Compound  Symmetry  System  Method  Remark  Result
K4LiAg3Se4  I-42m  -  vdW-DF  -  volume per atom 27.6 Å³/atom
ordered CdI1.5Br0.5  Pm  -  rVV10  doubtful: it relaxed to a cell whose proportions differ from the given one's by over 8%  volume per atom 35.0 Å³/atom
Cs2K2SnGeF12  C2  -  DFT (PBEsol)  -  E_f -2.79 eV atom⁻¹
Pd2Ge  P31m  Li_Pd (11-fold site), sublattice concentration 1/18  r2SCAN meta-GGA  -  average DOS within approximately ±0.4 eV of the Fermi level 0.197 states/eV per atom
B2 PdCu  Pm-3m  Si_Cu, 6.25% Si substitution  HSE06 hybrid DFT  -  average DOS within approximately ±0.4 eV of the Fermi level 0.214 states/eV per atom
Mg2HfIn  P4/mmm  Ge_In, sublattice concentration 1/8  HSE06 hybrid DFT  -  average DOS within approximately ±0.4 eV of the Fermi level 0.349 states/eV per atom
Zr2TiN  P63/mmc  (11-20) surface, 6.3 Å film  DFT (PBEsol)  -  work function φ 3.07 eV
ordered Hf0.5Ti0.5Al  P4/mmm  -  HISS  -  average DOS within approximately ±0.4 eV of the Fermi level 0.434 states/eV per atom
La2ZrRh4Sb3  P-4m2  neutral Sb_i, simulation box of 30 atoms  DFT (PBEsol)  -  average DOS within approximately ±0.4 eV of the Fermi level 0.668 states/eV per atom
LaScNiS3  P21/m  -  r2SCAN meta-GGA  -  a-axis lattice constant 7.794 angstrom; length of lattice vector b 3.780 angstrom; unit-cell edge length c 8.311 angstrom; volumetric mass density 4.745 g/cm³; nearest-neighbor distance averaged over all atoms 2.470 angstrom; lattice parameter β (conventional cell) 104.5 deg
Y2CS  P63/mmc  As_C, sublattice concentration 1/8  r2SCAN meta-GGA  -  a-axis lattice constant 3.754 angstrom; unit-cell edge length c 12.94 angstrom; mean dopant-site bond length (CN = 6) 2.711 angstrom; relative change in volume per atom 2.638 %
Ta2WMn  Fm-3m  (110) facet, 8.8 Å thick  HISS  doubtful  work function φ 4.85 eV
Cu3GaAl2Se6  C2  Sn_Al (site 1 of 3), sublattice concentration 1/8  GAM  doubtful: it includes the strain energy of another functional's geometry  ΔE_sub 0.75 eV
Ga2SeS  Pmn21  sheet, 2 layers  GW (G0W0 from r2SCAN)  -  computed min. direct gap 3.323 eV
Rb2UO4  I4/mmm  (100) facet, 4.3 Å thick  TASK  -  electron affinity 1.16 eV
Zr2ZnO  Cmcm  -  MACE-MPA-0 (machine-learned potential)  -  volume per atom 15.9 Å³/atom
Ca2MgNi2O6  Amm2  -  r2SCAN meta-GGA  -  magnetization M 0.18 μB/atom
Pd6SnBi2  Cm  Al_Sn, sublattice concentration 1/4  BEEF-vdW  doubtful: it includes the strain energy of another functional's geometry  ΔE_sub -0.39 eV
LaPd5P  P4/mmm  As substituting for P, 1 in 4  vdW-DF3-opt1  -  ΔE_sub 0.44 eV
Zr2TiS3Se3  -  Sn_Zr (next to 3 S and 3 Se) in a sheet, sublattice concentration 1/6  r2SCAN meta-GGA  -  computed largest gap near EF 0.349 eV; computed E_gap (HOMO-LUMO) 0.349 eV
La3Au2Ag3  P-62m  neutral H interstitial, 24-atom cell, from the pure elements  HSE06 hybrid DFT  doubtful: it includes the strain energy of another functional's geometry  formation energy E_f -0.43 eV
TaNbW2Co8  P3m1  Fe_Co (site 2 of 4), sublattice concentration 1/24  r2SCAN meta-GGA  doubtful: the cells may be in different spin or electronic states, so their differences needn't come from the stated change  ΔE_sub -3.90 eV
CeNi9Si2  I41/amd  Co_Ni (12-fold site), sublattice concentration 1/18  rMS-RPBEl  doubtful: it includes the strain energy of another functional's geometry  ΔE_sub 0.31 eV
YPtAl  Pnma  (010) facet, 4.4 Å thick  r2SCAN meta-GGA  -  average DOS within approximately ±0.2 eV of the Fermi level 0.704 states/eV per atom